Computed values

Within HSE06 (partly with r2SCAN force constants) + T-matrix and Boltzmann transport, Bi substituting for Ga (BiGa) in β-gallia (C2/m) (octahedral Ga site, neutral, 1e20 defects/cm³) (remark: the same calculation in r2SCAN missed its lab check) is found to have a mean phonon-defect scattering rate τ⁻¹ at 1.5 THz from the mass perturbation VM alone of 2.8 ns⁻¹, a mean phonon-defect scattering rate τ⁻¹ at 2 THz from the mass perturbation VM alone of 18 ns⁻¹, a mean phonon-defect scattering rate τ⁻¹ at 3 THz from the mass perturbation VM alone of 110 ns⁻¹, a mean phonon-defect scattering rate τ⁻¹ at 4 THz from the mass perturbation VM alone of 54 ns⁻¹ and a mean phonon-defect scattering rate τ⁻¹ at 6 THz from the mass perturbation VM alone of 30 ns⁻¹. Within r2SCAN + T-matrix and Boltzmann transport, O substituting for Te (OTe) in cubic zinc telluride (neutral, O relaxed off the site, 1e20 defects/cm³) (remark: this method missed its lab check) is found to have a mean phonon-defect scattering rate τ⁻¹ at 0.5 THz from the mass perturbation VM alone of 0.063 ns⁻¹, a mean phonon-defect scattering rate τ⁻¹ at 1 THz from the mass perturbation VM alone of 1.1 ns⁻¹, a mean phonon-defect scattering rate τ⁻¹ at 1.5 THz from the mass perturbation VM alone of 8.1 ns⁻¹ and a mean phonon-defect scattering rate τ⁻¹ at 2 THz from the mass perturbation VM alone of 31 ns⁻¹.